Computed values

Sr₃Ag₇Ga₂ [R-3m, No. 166]
functional: DFT (r2SCAN)
ε_2^inter(0.5 eV): 145
ε_2^inter(0.75 eV): 61
ε_2^inter(1 eV): 39
ε_2^inter(1.25 eV): 26
ε_2^inter(1.5 eV): 22
ε_2^inter(2 eV): 10